Simulation summary

Formula & System & Method & Remark & Result \\
\hline
otherwise H-covered Si(001)-2×1 & band of the bend of GeH bonded to Ge and two Si (2 modes per cell) at the reacting site after the step SiH4(g) → SiH3* + H* (at the two atoms of one dimer (bare Ge and bare Ge)), 2.4 nm² cell & r2SCAN+rVV10 & the product may have lower forms & harmonic wavenumber (intensity-weighted mean) 569 cm-1; harmonic wavenumber with D in place of H 406 cm-1 \\
OH-terminated α-cristobalite SiO2(101) with 4.9 single Si-OH groups per nm² & band of the C-C stretch of CH3 bonded to C (mixed with the wag of CH2 bonded to C and Si; one mode per cell) at the reacting site after the step O-H* + Si(nPr)Cl3 → O-Si(nPr)Cl2* + HCl, 1.6 nm² cell & r2SCAN+rVV10 & such values missed their lab check in r2SCAN+rVV10; the product may have lower forms & harmonic wavenumber 1047 cm-1; harmonic wavenumber with D in place of H 866 cm-1 \\